Calculated properties

formula, symmetry, functional, V/N [Å^3/atom]
Ta₂FeTe₆, P1̄, r2SCAN+rVV10, 28
Ag2Cd2Te3, R-3m, DFT (r2SCAN), 31
AlBe₄Rh₆Ni₄Co, P4/mmm, DFT (r2SCAN), 11
MnTiH, P4/nmm, DFT (r2SCAN), 11
YTaN, P4/nmm, DFT (r2SCAN), 16
HfNiS₃, P2₁/m, r2SCAN+rVV10, 18
ZrFe4Si2, P42/mnm, DFT-PBEsol, 12
HfLaSbO₅, P2₁/c, r2SCAN+rVV10, 14
BiIr₅, P2₁/m, DFT (r2SCAN), 17
ZrKCs₂SF₅, I4mm, DFT (r2SCAN), 23
Mn₂CuSrO₅, P1, r2SCAN+U, 12
AlSc₂LaSrBaO₈, Pc, DFT (r2SCAN), 14